Simulation summary

* amorphous Si₃N₄ with 4.3×10¹⁴ cm⁻² NH₂ and 4.3×10¹⁴ cm⁻² NH, reaction [C6H4N3]* + Ru(tmm)(CO)3 → [C6H4N3]Ru(tmm)(CO)2* + CO (Ru(tmm)(CO)3 = tricarbonyl(trimethylenemethane)ruthenium) at a full inhibitor layer of benzotriazole (bound by benzotriazole + NH2* → C6H4N3* + NH3; 3.4 per nm²), less one molecule per cell,, A = 1.16 nm², P = 10 Pa: transition-state theory on rev-vdW-DF2//r2SCAN+rVV10 (remark: not checked against measurements; from a constrained structure, not a true saddle; its edge-sharing tetrahedra may be unusually reactive; one patch of a glass that a learned potential made; the slab has a lower form; with estimated vibrations) log10[k(250 °C)/s⁻¹] for the adsorbed precursor state reacting -5.4
* SF₆ on AlN(0001) where each top Al atom carries either NH₂ (three in four) or NH₃ (one in four), not dissociated, surface concentration 1.00E14 cm-2: ωB97M-V//r2SCAN+rVV10 (remark: not checked against measurements; the slab has an unscreened polarization field) adsorbate binding energy E_b (more negative = stronger binding) -0.25 eV
* gaseous RhCp(PH3), name: (cyclopentadienyl)(phosphine)rhodium: ωB97X-D3(BJ) (remark: a ground state's spin is unsure) shortest Rh–C bond length (central atom to ligand) 2.252 Å, longest Rh–C distance from the central atom to a ligand 2.317 Å, rhodium–phosphorus distance 2.251 Å, Cp(centroid)–Rh–P 138 deg
* Si₅H₁₂ adsorbed on the hydroxylated α-Al₂O₃ (0001) surface (15.3 bridging OH nm⁻²), not dissociated, surface concentration 0.73E14 cm-2: rev-vdW-DF2//r2SCAN+rVV10 (remark: not checked against measurements) adsorbate binding energy E_b (more negative = stronger binding) -0.47 eV
* gaseous tetrakis(tert-butoxo)titanium (Ti(OtBu)4), O atom (bonded to C and Ti; one of 4 alike), single molecule in vacuum: RPBE ΔSCF on r2SCAN+rVV10 geometries O 1s photoelectron peak position on a vacuum-referenced binding-energy scale calibrated with one experimental line 536.01 eV, O 1s BE shift from O with 2 bonded H neighbors in H₂O vapor -3.89 eV
* MoF₆ on m-HfO₂(-111) bearing 2.3 singly coordinated OH, 2.3 bridging OH and 2.3 molecular H₂O per nm², not dissociated, surface concentration 0.76E14 cm-2: r2SCAN+rVV10 (remark: a bond of the surface opens) net QTAIM charge of the adsorbate -0.67 e, adsorbate-induced shift of the vacuum level 0.60 eV
* formation of the NH₂⁻ fragment ion from gas-phase ReO₃(NH₂)⁻ by neutral loss of ReO₃: ωB97M-V//ωB97X-D3(BJ) (remark: not checked against measurements) energy change on dissociation at 0 K 4.80 eV
* bixbyite indium sesquioxide (Ia-3, no. 206), Ti substituting for In adjacent to an O interstitial, charge 0, spin 1/2, on the In site with 6 O at a mean 2.19 Å, about C1 symmetry, nucleus: In with 6 O at 2.12 to 2.27 Å, 2.64 Å from the atom with the most spin: r2SCAN on HSE06 geometries (remark: this charge is never the stable one) ∫(ρ↑ − ρ↓) dV over the atom's Voronoi cell 0.001 electrons
* In-Ga-Zn oxide (amorphous, 2:2:1 metal atomic ratio), O atom (bonded to 3 In and 1 Ga at 1.83 to 2.61 Å), defect-free, melt-quenched sample 4: LAK on r2SCAN geometries (remark: such values missed their lab check; a learned potential made the glass; the sign means little, as η is near 1) ¹⁷O quadrupole coupling C_Q (eQV_zz/h) 2.55 MHz
* Mg on Ti's site in amorphous TiSi, mean over sites: DFT-r2SCAN (remark: not checked against measurements; a learned potential made the glass; some hops differ from the host atom's; sites were chosen for an easy hop of the host's atom) binding energy to a neighboring Ti vacancy (positive = attractive) 0.19 eV, vacancy-hop activation energy relative to Ti self-diffusion (migration barrier difference minus binding energy) -0.74 eV
* Mn substituting for Mo at the (112)[1-10] symmetric tilt grain boundary in C11b MoSi2, 4.89 solute atoms per nm²: r2SCAN + Landauer transport (remark: this method missed its lab check on pure metals' clean boundaries; the functionals differ widely on the added resistance; what a magnetic solute adds depends strongly on the functional; the functionals differ on the solute's moment; may not be converged; sensitive to the cell, as the crystal has few channels) spin-up resistance-area product 50.1 fΩ m², specific resistance for spin-down electrons 31.3 fΩ m²
* an adatom of Ti on free-standing monolayer WS2 (2H) under 4% biaxial tension: rev-vdW-DF2 (remark: not checked against measurements) binding energy of the free neutral atom to the sheet (positive if bound) 3.42 eV